According to r2SCAN + one-dimensional multiphonon theory with HSE06 coupling, an interstitial C atom in m-hafnium oxide (total magnetic moment 0 μB for q = +4 and 1 μB for q = +3, metastable configuration at q = +4) (remark: one charge is never the lowest (negative U); the host also self-traps holes; the repulsion is overstated; such values missed their lab check badly, and real capture can be far faster) has a hole trapping cross-section at 300 K, direct multiphonon mechanism, trap charge +3 before capture of 7.8e-22 cm². At the HSE06 + one-dimensional multiphonon theory level, an interstitial Co atom in gallium nitride (GaN) (total spin moment of 3 μB in the +2 charge state and 2 μB in the +1 charge state) (remark: other routes probably dominate; depends on where the coupling is taken; such values missed their lab check badly, and real capture can be far faster) shows a hole trapping cross-section at 300 K, direct multiphonon mechanism, trap charge +1 before capture of 6.7e-22 cm², a hole trapping cross-section at 150 K, direct multiphonon mechanism, trap charge +1 before capture of 9.1e-23 cm², a hole trapping cross-section at 450 K, direct multiphonon mechanism, trap charge +1 before capture of 2e-21 cm², a direct multiphonon hole capture coefficient at 300 K for the defect in charge state +1 of 6.7e-15 cm³/s and an Ea of the hole-capture cross-section σp(T) around 300 K (initial charge state q = +1) of 0.07 eV.